Simulation summary

interfacial F in the Ru(0001)/Ti-TiN(111) coincidence interface (Ti-terminated TiN), area per solute 1.01 nm², supercell with 16:13 surface cells, rotation angle 13.9°, in-plane strains in TiN of 0.3% and 0.3% by RPBE (remark: not checked against measurements; an idealized interface, with no sites tried inside the TiN) => solute binding energy at the most stable site relative to a substitutional site in bulk Ru, negative if bound -3.23 eV
Li + Te system (two neutral atoms in free space), zero of energy at infinitely separated atoms, lowest electronic state obtained by scalar-relativistic CCSD(T) (remark: not checked against measurements) => interatomic potential energy U(r) at r = 0.1 Å 10378.5 eV, interatomic potential energy U(r) at r = 0.125 Å 7169.9 eV, interatomic potential energy U(r) at r = 0.15 Å 5240.0 eV, interatomic potential energy U(r) at r = 0.2 Å 3122.0 eV, interatomic potential energy U(r) at r = 0.25 Å 1992.6 eV, interatomic potential energy U(r) at r = 0.3 Å 1321.6 eV